DFT results

* methylated amorphous SiO2 (a model of SiOCH), with 2.8 Si-CH3 and 1.4 OH per nm², reaction OH* + PhPO3H2 → C6H6O3P* + H2O (PhPO3H2 = phenylphosphonic acid), 1.45 nm² cell, gas at 10 Pa: transition-state theory on r²SCAN+rVV10 (remark: this method missed its lab check on sticking probabilities; a higher saddle may lie on the way; one patch of a glass that a learned potential made; the slab may have a lower form) Arrhenius activation energy for reaction from the adsorbed state (250 °C) 0.96 eV, log10 of the prefactor of the reaction from the adsorbed state in s⁻¹ at 250 °C 12.4, log10 of the forward rate constant from the adsorbed state (s⁻¹) at 250 °C 3.1, log10 of the backward rate constant (s⁻¹) at 250 °C 7.5, log10 of the reaction probability at 250 °C -3.3
* amorphous HfO2 surface with an OH density of 6.7 nm⁻², reaction HfCl4 → HfCl3* + Cl* at a full inhibitor layer of hexafluoroacetylacetone (enol) (bound by Hhfac + OH* → C5HO2F6* + H2O; 2.5 per nm²), less one molecule per cell,, 1.19 nm² surface unit cell, gas-phase pressure of 10 Pa: transition-state theory on ωB97M-V//r²SCAN+rVV10 (remark: not checked against measurements; one patch of a glass that a learned potential made; the reference layer relaxed to a lower form; with estimated vibrations) Arrhenius activation energy for reaction from the adsorbed state (250 °C) 0.52 eV, log10 of the forward rate constant from the adsorbed state (s⁻¹) at 250 °C 7.0, log10 of the backward rate constant (s⁻¹) at 250 °C 4.3, log₁₀ of the forward reaction rate per surface site (s⁻¹) at 250 °C, back reaction ignored 4.1
* clean W(110) surface, reaction SiH3(NiPr2) → SiH2(NiPr2)* + H* (SiH3(NiPr2) = (diisopropylamino)silane) at a full inhibitor layer of aniline (bound by aniline → C6H6N* + ½ H2; 2.7 per nm²), 1.48 nm² surface unit cell, gas-phase pressure of 10 Pa: transition-state theory on optB88-vdW//r²SCAN+rVV10 (remark: not checked against measurements; a higher saddle may lie on the way; an unconfirmed saddle; with estimated vibrations) Arrhenius activation energy for reaction from the adsorbed state (250 °C) 0.43 eV, log10 of the forward rate constant from the adsorbed state (s⁻¹) at 250 °C 8.9, log10 of the backward rate constant (s⁻¹) at 250 °C 10.4, log10 of the reaction probability at 250 °C 0.0
* clean Cu(111) surface, reaction Si(OH)(OtBu)3 → C12H27O4Si* + H* (by O-H scission; Si(OH)(OtBu)3 = tris(tert-butoxy)(hydroxy)silane) at a full inhibitor layer of butanethiol (bound by BuSH → C4H9S* + ½ H2; 6.1 per nm²), 1.48 nm² surface unit cell, gas-phase pressure of 10 Pa: transition-state theory on rev-vdW-DF2//r²SCAN+rVV10 (remark: not checked against measurements; a structure isn't fully relaxed; a surface atom is drawn up, over an unknown barrier; an inhibitor lifts off the surface, over an unknown barrier; from a constrained structure, not a true saddle; includes a rearrangement of the surface; with estimated vibrations) Arrhenius activation energy for reaction from the adsorbed state (250 °C) 4.11 eV, log10 of the forward rate constant from the adsorbed state (s⁻¹) at 250 °C -25.6, log10 of the reaction probability at 250 °C -41.3
* clean TiN(100), reaction MoO2(acac)2 → C10H13MoO6* + H* (by C-H scission, on the surface's metal atoms; MoO2(acac)2 = bis(acetylacetonato)dioxomolybdenum) at a full inhibitor layer of aniline (bound by aniline → C6H6N* + ½ H2; 4.5 per nm²), 1.78 nm² surface unit cell, gas-phase pressure of 10 Pa: transition-state theory on r²SCAN+rVV10 (remark: not checked against measurements; from a constrained structure, not a true saddle; its electronic state is in doubt; with estimated vibrations) Arrhenius activation energy for reaction from the adsorbed state (250 °C) 3.39 eV, log10 of the prefactor of the reaction from the adsorbed state in s⁻¹ at 250 °C 9.0, log10 of the forward rate constant from the adsorbed state (s⁻¹) at 250 °C -23.7, log10 of the reaction probability at 250 °C -36.7
* clean Ru(0001) surface, reaction HfCl4 → HfCl3* + Cl* at a full inhibitor layer of acetone (bound by acetone → C3H5O* + ½ H2; 4.4 per nm²), 1.57 nm² surface unit cell, gas-phase pressure of 10 Pa: transition-state theory on optB88-vdW//r²SCAN+rVV10 (remark: not checked against measurements; from a constrained structure, not a true saddle; the inhibitors move aside, over an unknown barrier; the top may be a constrained point on the way into the layer; with estimated vibrations) Arrhenius activation energy for reaction from the adsorbed state (250 °C) 0.29 eV, log10 of the forward rate constant from the adsorbed state (s⁻¹) at 250 °C 10.3, log10 of the backward rate constant (s⁻¹) at 250 °C 6.0, log₁₀ of the forward reaction rate per surface site (s⁻¹) at 250 °C, back reaction ignored 3.8